First-principles data

We ran DFT-r2SCAN on tin dioxide [No. 227] (strained +1.5% in shear between [110] and [001]) (remark: doubtful) and found that its m_h* (harmonic average over directions) is 3.603 m₀.

We ran DFT (LDA) on C12H8AgN5O3 [No. 5] and found that its m_h* (harmonic average over directions) is 3.426 m₀.

We ran rev-vdW-DF2 on C3Se2 [No. 64] (in the C3S2 lattice) and found that its m_h* (harmonic average over directions) is 0.461 m₀.

We ran DFT (LDA) on Si2H8N2 [No. 14] (at p = 2 GPa) (remark: doubtful) and found that its m_h* (harmonic average over directions) is 1.383 m₀.

When BaLaCuS2Se [Cmcm] is calculated with vdW-DF2, the m_h* (harmonic average over directions) is 0.733 m₀.

We ran DFT-PBEsol on Ga4AlAs5 [No. 82] (+1.5% biaxial strain in (001), no Poisson relaxation) and found that its m_h* (harmonic average over directions) is 0.074 m₀, its strain energy is 4.915 meV atom⁻¹ and its mean in-plane stress (negative in compression) is 2.256 GPa.

We ran DFT-r2SCAN on MgBeSe2 [No. 122] and found that its m_h* (harmonic average over directions) is 0.569 m₀.

We ran rMGGAC on Na2MgI4 [No. 65] and found that its m_h* (harmonic average over directions) is 0.905 m₀.

When kyanite (Al2SiO5) (-1.6% uniaxial strain parallel to [100]) is calculated with DFT-PBEsol, the m_h* (harmonic average over directions) is 2.491 m₀, the strain energy is 2.630 meV atom⁻¹ and the applied uniaxial stress (σ > 0 for tension) is -5.421 GPa.

When LiNbIrTl [No. 216] is calculated with vdW-DF-C09, the m_h* (harmonic average over directions) is 0.267 m₀, the shear modulus (VRH average) is 55.80 GPa, the Hill-averaged Young's modulus is 150.6 GPa, the elastic tensor component C11 is 214.5 GPa and the elastic tensor component C12 is 142.2 GPa.

Experiment gives unstrained ZnTe (F-43m) a hole mass of 0.68 m_e. When hexagonal zinc telluride [No. 186] ((10-10) plane strained biaxially by -2.4%) is calculated with DFT (LDA), the m_h* (harmonic average over directions) is 0.204 m₀.

When Mg2ZrGeO6 [No. 146] is calculated with TPSS (remark: doubtful), the m_h* (harmonic average over directions) is 2.650 m₀.

When In4GaYN6 [P3] is calculated with LAK, the m_h* (harmonic average over directions) is 0.495 m₀.

When SnSiO4 [No. 216] is calculated with DFT-r2SCAN (remark: doubtful), the m_h* (harmonic average over directions) is 2.580 m₀.

When zinc-blende beryllium telluride (+2.4% axial strain along [110] at fixed cross-section) is calculated with GAM, the m_h* (harmonic average over directions) is 0.291 m₀, the strain energy is 4.075 meV atom⁻¹ and the applied uniaxial stress (σ > 0 for tension) is 2.338 GPa.

We ran BEEF-vdW on Sr2Ca2Sb2Se [No. 139] and found that its m_h* (harmonic average over directions) is 0.324 m₀.